Calculated properties

PBEsol run on trigonal MgBe2N2 in P-3m1 finished: calculated bandgap energy = 4.00 eV